Calculated properties

| Crystal | Symmetry | Method | Smallest vertical gap relative to the band gap E_g, both from DD-r2SCANH [eV] |
|---|---|---|---|
| Na2ZnO2 | P21/c | DD-r2SCANH with spin-orbit coupling | 0.00 |
| orthorhombic Ag3AsSe4 | No. 31 | DD-r2SCANH with spin-orbit coupling | 0.00 |
| stannite-type copper magnesium tin sulfide | - | DD-r2SCANH with spin-orbit coupling | 0.00 |
| cubic BaSrMgWO6 | No. 216 | DD-r2SCANH with spin-orbit coupling | 0.07 |
| CsBaBi | Pnma | DD-r2SCANH with spin-orbit coupling | 0.00 |
| tetragonal AuGaI4 | No. 82 | DD-r2SCANH with spin-orbit coupling | 0.00 |
| BaV2O6 | C222 | DD-r2SCANH with spin-orbit coupling | 0.06 |
| tetragonal MgAl2SnN4 | No. 121 | DD-r2SCANH with spin-orbit coupling | 0.00 |
| chalcopyrite copper gallium ditelluride | - | DD-r2SCANH with spin-orbit coupling | 0.00 |
| Ag2MgSiSe4 | I-42m | DD-r2SCANH with spin-orbit coupling | 0.00 |
| monoclinic CuCdGaS3 | No. 8 | DD-r2SCANH with spin-orbit coupling | 0.00 |